r²SCAN+SOC run on Zr2TiRh3 [Immm] (remark: doubtful: it includes the strain energy of another functional's geometry) finished: formation energy = -0.89 eV per atom
HSE06 run on YAlCO [R-3m], (11-20) surface, 5.2 Å film finished: mean distance to the nearest neighbour = 1.965 Å, distance between the film's outermost nuclei = 3.468 Å, shortest distance between two atoms = 1.733 Å
HSE06 run on Ta2Nb7(0 1 0) slab [C2/m], 7.0 Å film finished: density of states within about 0.2 eV of the Fermi level = 0.916 states/eV per atom
r²SCAN run on HP-clinoenstatite MgSiO3, boron at the silicon position (BSi), 1 in 8 finished: computed widest gap near the Fermi level = 4.787 eV, computed gap between filled and empty levels = 0.896 eV; vs experiment: undoped MgSiO3 (enstatite, Pbca): band gap 8.8 eV (300 K, normal-incidence specular reflectance)
SG4 run on BaCo2Ga9 [P6/mmm], neutral Ga vacancy (2-fold site), 24-atom cell, from the pure elements (remark: doubtful: it includes the strain energy of another functional's geometry) finished: formation energy = 2.05 eV
HSE06 run on MgCd2ZnO4 [C2/m], Cu substituting for Cd, 1 in 8 finished: substitution energy = 1.11 eV
r²SCAN run on SnGe2Si2 [C2/m], (001) surface, 11.0 Å film, hydrogen-capped finished: surface energy relative to the bulk and H2 molecules = 0.474 J/m²
RS-DDH run on W2SSeTe2 [P3m1], neutral selenium vacancy defect (VSe), 24-atom cell finished: computed widest gap near the Fermi level = 0.665 eV, computed gap between filled and empty levels = 0.665 eV
LDA run on Sb2Te3 [P-3m1], sheet, 3 layers finished: computed band gap = 0.40 eV; vs experiment: bulk Sb2Te3 (rhombohedral, R-3m): band gap 0.3 eV
MS-PBEl run on LaRhCuZn [R3m], (11-20) surface, 4.3 Å film (remark: doubtful: it includes the strain energy of another functional's geometry) finished: surface energy = 1.18 J/m²
PET-OMat-S (machine-learned potential) run on In5AlNP5 [Cm], neutral indium vacancy defect (VIn) (site 1 of 5), 24-atom cell, from the pure elements finished: formation energy = 4.09 eV
LDA run on MgZnO2(1 0 0) slab [Pmma], 14.8 Å film (remark: doubtful: it includes the strain energy of another functional's geometry) finished: surface energy = 1.08 J/m²